Simulation summary

formula; symmetry; theory; result
Hg2SbBr; Pmma; r2SCAN+rVV10; "absolute value of the nuclear quadrupole coupling constant of bromine 133 MHz; max. NQR freq. (Br) 66.5 MHz"
C5H5BF4KNO; Pbcm; r2SCAN+rVV10; "absolute value of the nuclear quadrupole coupling constant of boron 1.38 MHz; max. NQR freq. (B) 0.694 MHz; principal EFG component Vzz at the O site -13.7 ×10²¹ V/m²; electric field gradient asymmetry η at the oxygen nucleus 0.86; absolute value of the nuclear quadrupole coupling constant of oxygen 8.50 MHz; max. NQR freq. (O) 2.30 MHz"
cesium barium neptunium oxide CsBaNpO₄; I4mm, tetragonal; r2SCAN+U; "absolute value of the nuclear quadrupole coupling constant of barium 14.7 MHz; max. NQR freq. (Ba) 7.35 MHz"
intermetallic ScNiSn₂; Cmcm, orthorhombic; r²SCAN; "absolute value of the nuclear quadrupole coupling constant of nickel 5.66 MHz; max. NQR freq. (Ni) 2.83 MHz; principal EFG component Vzz at the Sn site 15.8 ×10²¹ V/m²; electric field gradient asymmetry η at the tin nucleus 0.57"
RbSbCl₄; P2₁/c, monoclinic; r2SCAN+rVV10; "absolute value of the nuclear quadrupole coupling constant of antimony 275 MHz; max. NQR freq. (Sb) 81.8 MHz"
Eu2ThH8; Immm; r²SCAN; "absolute value of the nuclear quadrupole coupling constant of thorium 519 MHz; max. NQR freq. (Th) 153 MHz"
KBeInCl4; P21/m; r2SCAN+rVV10; "absolute value of the nuclear quadrupole coupling constant of beryllium 0.052 MHz; max. NQR freq. (Be) 0.026 MHz; principal EFG component Vzz at the In site 1.21 ×10²¹ V/m²; electric field gradient asymmetry η at the indium nucleus 0.38; absolute value of the nuclear quadrupole coupling constant of indium 22.5 MHz; max. NQR freq. (In) 3.71 MHz"
C16H16HgN2O8S2; P-1; r2SCAN+rVV10; "absolute value of the nuclear quadrupole coupling constant of sulfur 24.5 MHz; max. NQR freq. (S) 13.9 MHz"